Q: What does HSE06 give for HfNi2Si2 (I4/mmm) (r2SCAN structure)?
A: The areal ballistic conductance for transport normal to the (001) plane is 0.911 ×10¹⁵ S/m², the areal ballistic conductance for transport normal to the (100) plane is 0.687 ×10¹⁵ S/m², the areal ballistic conductance for transport normal to the (110) plane is 0.658 ×10¹⁵ S/m², the areal ballistic conductance for transport normal to the (101) plane is 0.730 ×10¹⁵ S/m² and the areal ballistic conductance for transport normal to the (111) plane is 0.670 ×10¹⁵ S/m².

Task: estimate the r2SCAN + SOC result for ScPtGa (#62) (r2SCAN-relaxed structure, b < a < c).
Answer: areal ballistic conductance for transport normal to the (001) plane 0.333 ×10¹⁵ S/m², areal ballistic conductance for transport normal to the (100) plane 0.607 ×10¹⁵ S/m², areal ballistic conductance for transport normal to the (010) plane 0.499 ×10¹⁵ S/m², areal ballistic conductance for transport normal to the (110) plane 0.571 ×10¹⁵ S/m², areal ballistic conductance for transport normal to the (101) plane 0.553 ×10¹⁵ S/m² and areal ballistic conductance for transport normal to the (011) plane 0.464 ×10¹⁵ S/m²

Q: What does r2SCAN + SOC give for Nd2CuO4-type La₂PdO₄ (crystal structure from r2SCAN) (remark: it has a gap, or nearly one, in some functional, so may be no metal)?
A: The areal ballistic conductance for transport normal to the (001) plane is 0.00490 ×10¹⁵ S/m², the areal ballistic conductance for transport normal to the (100) plane is 0.194 ×10¹⁵ S/m², the areal ballistic conductance for transport normal to the (110) plane is 0.191 ×10¹⁵ S/m², the areal ballistic conductance for transport normal to the (101) plane is 0.185 ×10¹⁵ S/m² and the areal ballistic conductance for transport normal to the (111) plane is 0.186 ×10¹⁵ S/m².

Q: What does HSE06 give for L12 Al3Sc (Pm-3m) (r2SCAN structure)?
A: The areal ballistic conductance for transport normal to the (001) plane is 0.577 ×10¹⁵ S/m², the areal ballistic conductance for transport normal to the (110) plane is 0.565 ×10¹⁵ S/m² and the areal ballistic conductance for transport normal to the (111) plane is 0.540 ×10¹⁵ S/m².

Q: What does LAK give for ScNiP (#62) (r2SCAN-relaxed structure, b < a < c) (remark: its Fermi surface is small, so slight doping could change this greatly)?
A: The areal ballistic conductance for transport normal to the (111) plane is 0.0304 ×10¹⁵ S/m².

Task: estimate the RPBE result for Ag₂ScAl (#225) (remark: not checked against measurements).
Answer: areal ballistic conductance for transport normal to the (001) plane 0.504 ×10¹⁵ S/m², areal ballistic conductance for transport normal to the (110) plane 0.516 ×10¹⁵ S/m², areal ballistic conductance for transport normal to the (111) plane 0.552 ×10¹⁵ S/m² and ⟨G/A⟩ in the ballistic limit, averaged over all plane normals 0.526 ×10¹⁵ S/m²

Task: estimate the r2SCAN + SOC result for Cu3Sn (P63/mmc) (remark: not checked against measurements).
Answer: areal ballistic conductance for transport normal to the (0001) plane 0.714 ×10¹⁵ S/m², areal ballistic conductance for transport normal to the (10-10) plane 0.734 ×10¹⁵ S/m², areal ballistic conductance for transport normal to the (11-20) plane 0.753 ×10¹⁵ S/m², areal ballistic conductance for transport normal to the (10-11) plane 0.764 ×10¹⁵ S/m² and ⟨G/A⟩ in the ballistic limit, averaged over all plane normals 0.753 ×10¹⁵ S/m²

Q: What does r2SCAN give for MgAlSi (#62) (remark: not checked against measurements)?
A: The areal ballistic conductance for transport normal to the (111) plane is 0.565 ×10¹⁵ S/m² and the ⟨G/A⟩ in the ballistic limit, averaged over all plane normals is 0.507 ×10¹⁵ S/m².